DFT results

zinc-blende ZnS in F4̄3m, Ni_Zn, most stable geometry for each charge state by HSE06 hybrid DFT (remark: not checked against measurements) → minimum principal component of the elastic dipole tensor for q = 0 (positive = expansive) -1.7 eV, P_2 (q = 0), elastic dipole tensor eigenvalue with P_1 ≤ P_2 ≤ P_3 (positive for expansion) -1.7 eV, highest principal component of the elastic dipole tensor, P_max (charge state 0, positive for expansion of the host) 0.7 eV
amorphous gallium-zinc oxide (2:1 Ga:Zn), O atom (bonded to 1 Ga and 3 Zn; 3.75 Å from the defect) at an O vacancy (charge +2; the missing O was bonded to 2 Ga and 1 Zn; nearest metals Ga at 2.0 Å, Ga at 2.4 Å, Zn at 2.9 Å, Ga at 3.0 Å and Zn at 3.7 Å) by LAK on r²SCAN geometries (remark: such values missed their lab check; a learned potential made the glass; includes a lasting rearrangement of the glass) → oxygen-17 quadrupolar coupling C_Q 2.69 MHz